CaSr6Ba2 (C2/m, No. 12), (100) surface, 6.2 Å thick; r2SCAN+SOC (remark: doubtful); density of states within about 0.2 eV of the Fermi level 1.915 states/eV per atom
Ga5Mn2Hf (C2/m, No. 12), zirconium replacing hafnium, site fraction 1/4; PBEsol (remark: doubtful: it relaxed to a cell whose proportions differ from the given one's by over 8%); density of states within about 0.4 eV of the Fermi level 0.417 states/eV per atom; spin polarisation near the Fermi level -11.76 %; net spin moment of the cell 18.21 μB; largest spin moment on one atom 2.325 μB
Co5CuGa4 (P4/mmm); PBEsol; density of states within about 0.2 eV of the Fermi level 0.714 states/eV per atom; spin polarisation near the Fermi level -34.16 %; largest spin moment on one atom 0.368 μB
Sr3SSe2 (Immm, No. 71); PBEsol; lowest optical phonon at the zone centre (negative if imaginary) 90.18 cm⁻¹; mean electronic relative permittivity 5.238; long-wavelength refractive index (mean over directions) 2.289
D019 SnTi3, bismuth replacing tin, site fraction 1/6; r2SCAN+SOC; density of states within about 0.4 eV of the Fermi level 1.138 states/eV per atom
NbBaP2O8 (C2/m, No. 12), neutral oxygen self-interstitial, 36 atoms per supercell, pure elements as reference; rMS-RPBEl (remark: doubtful: it includes the strain energy of another functional's geometry); formation energy -2.66 eV
Nb2C (P-3m1, No. 164), (10-10) surface, 8.1 Å thick; LDA; density of states within about 0.2 eV of the Fermi level 0.901 states/eV per atom
PdNbTi2 (P4/mmm, No. 123); PET-OMat-S (machine-learned potential); volume 16.6 Å³ per atom
In3Fe2Hf3 (P31m, No. 157), germanium replacing indium, site fraction 1/9; r2SCAN; density of states within about 0.4 eV of the Fermi level 0.675 states/eV per atom
Al6P5Sb (C2, No. 5); PBEsol; electron effective mass 0.29 electron masses
SrBaSi (F-43m, No. 216), (110) surface, 13.6 Å thick; PBEsol (remark: doubtful); work function 2.64 eV
TaVO4 (I-4m2, No. 119), titanium replacing vanadium, site fraction 1/5; PBEsol+DMFT; largest lasting moment of a d shell in the paramagnet 2.146 μB; largest instantaneous moment of a d shell 2.362 μB
Co4RuNi3Si3Ge (Pm, No. 6); PBEsol; formation energy -0.45 eV per atom
HfSi2C3 (Imm2), (100) surface, 8.0 Å film; PBEsol; electron affinity 3.63 eV
Al6Cu2NiPt (Cm, No. 8); r2SCAN; lattice constant a 12.23 Å; lattice constant b 4.138 Å; lattice constant c 7.180 Å
Ti4Ge2SnPb (P2/m, No. 10); r2SCAN; theoretical band gap 0.00 eV
Al3Ir (P6_3/mmc, No. 194), (0001) surface, 3.9 Å thick; LDA; density of states within about 0.2 eV of the Fermi level 1.512 states/eV per atom
CaBaN4 (C2, No. 5); r2SCAN+SOC; density of states within about 0.4 eV of the Fermi level 0.470 states/eV per atom
Mn3Ge (P63/mmc), In substituting for Ge, 25% In; LDA; density of states within about 0.4 eV of the Fermi level 1.333 states/eV per atom; spin polarisation near the Fermi level 42.10 %; net spin moment of the cell 15 μB; largest spin moment on one atom 1.296 μB
wolframite TaInO4, germanium replacing tantalum, site fraction 1/4; PBEsol; net spin moment of the cell 1 μB; largest spin moment on one atom 0.257 μB
AgTa (Pm-3m, No. 221); r2SCAN; reflectance at 589 nm 54.00 %; extinction coefficient at 589 nm 3.106; refractive index at 193 nm 2.336
BiAg4Sb (F-43m, No. 216), neutral interstitial nitrogen, 24 atoms per supercell, pure elements as reference; r2SCAN+SOC; formation energy 2.11 eV
MoTi3C4 (R-3m, No. 166); PBEsol; elastic constant C33 534.1 GPa; elastic constant C44 220.0 GPa; Poisson's ratio (Hill average) 0.212; longitudinal speed of sound in a polycrystal 9.730 km/s; transverse speed of sound in a polycrystal 5.880 km/s; elastic Debye temperature 900.4 K
La5PSb4 (I4/mmm, No. 139), neutral antimony self-interstitial, cell size N_atoms = 30; LDA; density of states within about 0.4 eV of the Fermi level 0.307 states/eV per atom